baddeleyite (zirconium dioxide), carbon incorporated on the oxygen sublattice (C_O), charge -1, spin 1/2, on the O site with 4 Zr at a mean 2.21 Å, about C1 symmetry, nucleus: Zr with 6 O at 2.05 to 2.31 Å and 1 C at 2.28 Å, 2.28 Å from the atom with the most spin by DD-PBE0 on HSE06 geometries (remark: this charge is never the stable one; the isotropic part lacks core polarization) -> Zr-91 spin-dipolar hyperfine constant A_dip (A∥ = A_iso + 2A_dip) -18.6 MHz
monoclinic ordered Hf₀.₅Zr₀.₅O₂ in Pc, monoclinic, gallium incorporated on the hafnium sublattice (Ga_Hf), polar orthorhombic phase, Hf and Zr in alternate (001) planes, charge -2, spin 1/2, about C1 symmetry, nucleus: Zr with 7 O at 2.01 to 2.29 Å, 3.46 Å from the atom with the most spin by PBEsol on HSE06 geometries (remark: this charge is never the stable one; the isotropic part lacks core polarization) -> Zr-91 spin-dipolar hyperfine constant A_dip (A∥ = A_iso + 2A_dip) -0.79 MHz